With ωB97M-V//r²SCAN+rVV10, we obtain for adsorbed HNCO on hydroxylated alpha-Al2O3(0001), 15.3 bridging OH/nm² (associative (non-dissociative) adsorption at 0.73 nm⁻²) (remark: not checked against measurements) an adsorption energy, defined as E(adsorbate/surface) − E(surface) − E(free adsorbate) of -0.61 eV. With HSE06-D3//r²SCAN+rVV10, we obtain for HI on hydroxylated monoclinic HfO2(-111) with 2.3 terminal and 2.3 bridging OH per nm² (associative (non-dissociative) adsorption at 0.76 nm⁻²) (remark: not checked against measurements; at best metastable, as a reacted form is lower in r2SCAN+rVV10) an adsorption energy, defined as E(adsorbate/surface) − E(surface) − E(free adsorbate) of -0.65 eV. Calculations on AlMe2Cl adsorbed on bare tetragonal SrTiO3(001), SrO-ended (coverage 0.83 per nm², intact) with rev-vdW-DF2//r²SCAN+rVV10 (remark: not checked against measurements; the real surface's reconstruction is left out; counts from the monomer, though the vapour can be largely dimers) yield an adsorption energy, defined as E(adsorbate/surface) − E(surface) − E(free adsorbate) of -3.27 eV. With rev-vdW-DF2, we obtain for SiMeCl3 adsorbed on bare Ir(111) (coverage 0.98 per nm², intact) (remark: the same calculation in r2SCAN+rVV10 missed its lab check; at best metastable, as a reacted form is lower in r2SCAN+rVV10) an adsorption energy, defined as E(adsorbate/surface) − E(surface) − E(free adsorbate) of -0.50 eV. Calculations on aniline adsorbed on bare Si0.5Ge0.5(100), with buckled dimers (p(2×2)) (associative (non-dissociative) adsorption at 0.82 nm⁻²) with r²SCAN+rVV10 (remark: this method missed its lab check; one random arrangement of the alloy) yield an adsorption energy, defined as E(adsorbate/surface) − E(surface) − E(free adsorbate) of -1.60 eV. With HSE06-D3//r²SCAN+rVV10, we obtain for ZrCl4 adsorbed on Si(100)-(2×1), with one F on each dimer atom (coverage 0.85 per nm², intact) (remark: not checked against measurements; at best metastable, as a reacted form is lower in r2SCAN+rVV10) an adsorption energy, defined as E(adsorbate/surface) − E(surface) − E(free adsorbate) of -0.72 eV. With HSE06-D3//r²SCAN+rVV10, we obtain for HNEtMe adsorbed on a free monolayer of MoS2 (associative (non-dissociative) adsorption at 0.72 nm⁻²) (remark: not checked against measurements) an adsorption energy, defined as E(adsorbate/surface) − E(surface) − E(free adsorbate) of -0.51 eV. With r²SCAN+rVV10, we obtain for atomic O adsorbed on bare β-Mo2N(001) (coverage of 0.69 nm⁻²) (remark: this method missed its lab check; the surface is metastable, as it has a lower form) an adsorption energy, defined as E(adsorbate/surface) − E(surface) − E(free adsorbate) of -6.14 eV and a binding energy relative to ½ O2 (negative = more stable than ½ O2) of -3.30 eV.